Calculated properties

Within G0W0 from r2SCAN, SbSe<sub>2</sub> in C2/m is found to have a calculated G₀W₀ quasiparticle band gap of 1.29 eV.

A (110)-oriented surface of G-phase Zr<sub>6</sub>Ni<sub>16</sub>Ge<sub>7</sub> was studied in RPBE, where its ΔE<sub>ads</sub> of undissociated CO<sub>2</sub> at the RPBE level equals -1.60 eV.

ZnBe3Se4 in P-43m was studied in r²SCAN, where its mean atomic volume equals 19 Å^3/atom.

Na<sub>2</sub>Ni<sub>3</sub>O<sub>5</sub> in C2/m was studied in r2SCAN+U+rVV10, where its modulus of elasticity in shear equals 73 GPa and its tensile modulus equals 188 GPa.

Within r2SCAN+rVV10, BaSr15O16 in Im-3m is found to have a mean atomic volume of 17 Å^3/atom.

A (001)-oriented surface of Sc<sub>2</sub>Zn<sub>2</sub>In in P4/mbm was studied in r²SCAN, where its surface energy per unit area equals 1.3 J/m2.

Hf<sub>3</sub>Se<sub>2</sub> in I4/mmm was studied in r²SCAN, where its formation energy from the elements equals -1.1 eV per atom.

Within a search for surface states (r2SCAN), pseudobrookite-type Al<sub>2</sub>TiO<sub>5</sub> is found to have a calculated energy depth to which empty surface states extend into the bandgap of 0.06 eV, a calculated band gap narrowing due to occupied surface states of 0.00 eV and a calculated energy range of the band gap covered by surface states of 0.06 eV.

UZr2N3 in P-3m1 was studied in r²SCAN, where its modulus of elasticity in shear equals 146 GPa and its tensile modulus equals 364 GPa.

AgZr7O16 in P1 was studied in r²SCAN, where its calculated band gap E<sub>g</sub> equals 0.6 eV.

Within r2SCAN+rVV10, a (101)-oriented surface of Sr<sub>2</sub>Ga in Pnma is found to have an E<sub>vac</sub> − E<sub>F</sub> of 2.5 eV.

Within r2SCAN+D4, Ti2PTe2 in R-3m is found to have a modulus of elasticity in shear of 26 GPa and a tensile modulus of 64 GPa.